{"compound": "β-Si3N4(0001) with 6.0 OH/nm² and 6.0 NH/nm²", "system": "band of the umbrella of CH3 bonded to N (mixed with the antisymmetric deformation of CH3 bonded to N; 6 modes per cell) at the reacting site after the step O-H* + Hf(NMe2)4 → O-Hf(NMe2)3* + HNMe2, cell area 1.5 nm²", "method": "PBEsol", "remark": "such values missed their lab check in r2SCAN+rVV10; the product may have lower forms", "intensity-weighted band centre (harmonic) [cm^-1]": 1388}
{"compound": "hydroxylated α-cristobalite SiO2(101) (single silanols, 4.9 OH/nm²)", "system": "band of the Si-O stretch of OH bonded to Si (mixed with the bend of OH bonded to Si; motion of the slab's own bonds; 6 modes per cell) at the reacting site before the step Ru(chd)(CO)3 → Ru(chd)(CO)2* + CO (chd = 1,3-cyclohexadiene), cell area 1.6 nm²", "method": "r²SCAN+rVV10", "remark": "such values missed their lab check in r2SCAN+rVV10", "intensity-weighted band centre (harmonic) [cm^-1]": 916, "ν̃_harm with H replaced by ²H [cm^-1]": 884}
{"compound": "Ru(0001) (clean)", "system": "band of the antisymmetric In-C stretch of CH3 bonded to In (one mode per cell) at the reacting site after the step InMe3 → InMe2* + Me*, cell area 1.0 nm²", "method": "r²SCAN+rVV10", "remark": "such values missed their lab check in r2SCAN+rVV10; the product may have lower forms", "harmonic frequency ω [cm^-1]": 470, "ν̃_harm with H replaced by ²H [cm^-1]": 432}
{"compound": "hydroxylated monoclinic HfO2(-111), with 2.3 terminal OH and 2.3 bridging OH per nm²", "system": "band of the bend of OH bonded to two Hf (the highest in wavenumber of 3 such; one mode per cell) at the reacting site after the step O-H* + Si2Cl6 → O-Si(SiCl3)Cl2* + HCl (SiCl3 = trichlorosilyl), 1.3 nm² cell", "method": "PBEsol", "remark": "such values missed their lab check in r2SCAN+rVV10; the product may have lower forms", "harmonic frequency ω [cm^-1]": 1104}
{"compound": "bare Mo(110)", "system": "band of the rock of CH3 bonded to C (mixed with the wag of CH2 bonded to C and Zn; the 4th highest in wavenumber of 5 such; 2 modes per cell) at the reacting site after the step ZnEt2 → ZnEt* + Et*, 1.1 nm² cell", "method": "r²SCAN+rVV10", "remark": "such values missed their lab check in r2SCAN+rVV10; the product may have lower forms", "intensity-weighted band centre (harmonic) [cm^-1]": 937, "ν̃_harm with H replaced by ²H [cm^-1]": 688}
{"compound": "Si(110) with adsorbed H covering the rest of the surface", "system": "band of the scissor of SiH2 bonded to Ge and Si (one mode per cell) at the reacting site after the step Si2H6(g) → Si2H5* + H* (at two bonded surface atoms (bare Si and bare Ge)), cell area 1.3 nm²", "method": "rev-vdW-DF2", "remark": "the product may have lower forms", "harmonic frequency ω [cm^-1]": 881}
{"compound": "3C-carborundum", "system": "pair made of a carbon-on-silicon antisite defect and a carbon-on-silicon antisite defect, 3C polytype, charge +2, Cs symmetry, local vibrational mode: the 6th highest of 6, mostly of atoms other than the defect's C and C, in a phonon gap", "method": "r2SCAN", "remark": "its lab check passed, but had no case like this; the structure may be metastable in r2SCAN", "harmonic frequency ω [cm^-1]": 682}
{"compound": "a-InGaZnO4 surface at a coverage of 6.9 OH/nm²", "system": "band of the Mo-O stretch of O bonded to Ga and Mo (mixed with the Ga-O stretch of O bonded to Ga and Mo; bend of OH bonded to two Zn; one mode per cell) at the reacting site before the step O-H* + O-MoO2Cl* → (O)2MoO2* + HCl (earlier: MoO2Cl2 binds at O-H and loses Cl as HCl), cell area 1.2 nm²", "method": "rev-vdW-DF2", "remark": "such values missed their lab check in r2SCAN+rVV10; one small patch, and a learned potential made the glass", "harmonic frequency ω [cm^-1]": 809}
{"compound": "wurtzite GaN", "space_group": "P63mc", "system": "Na on Ga's site, charge +1, C3v symmetry, local vibrational mode: the 2nd highest of 3, mostly of atoms other than the defect's Na, in a phonon gap", "method": "RPBE at r²SCAN's lattice", "remark": "its lab check passed, but had no case like this; the ground state's spin is unsure", "harmonic frequency ω [cm^-1]": 466}